Crystal; System; Method; Remark; ¹H isotropic hyperfine coupling constant [MHz]; T(¹H) (A∥ = A_iso + 2T) [MHz]; Voronoi spin population of the atom [electrons]
monoclinic zirconium(IV) oxide; Ta–H defect pair (Ta_Zr–H_i), charge +1, spin 1/2, about C1 symmetry, nucleus: H with 1 O at 0.98 Å and 1 Ta at 2.36 Å, part of the defect, 2.36 Å from the atom with the most spin; PBEsol on HSE06 geometries; this charge is never the stable one; 17.6; 3.63; 0.020
A-type lanthanum sesquioxide; Al–H defect pair (Al_La–H_i), charge 0, spin 1/2, about C1 symmetry, nucleus: H with 1 O at 0.98 Å and 3 La at 2.69 to 2.92 Å, part of the defect, 2.69 Å from the atom with the most spin; DD-PBE0 on HSE06 geometries; "this charge is never the stable one; the cell is far too small for this state"; 0.23; 0.80; 0.003
gallium monoarsenide; O–H defect pair (O_As–H_i), charge +1, spin 1/2, about Cs symmetry, nucleus: H with 1 O at 0.99 Å, part of the defect, 2.26 Å from the atom with the most spin; r2SCAN on HSE06 geometries; this charge is never the stable one; -12.7; 21.3; 0.220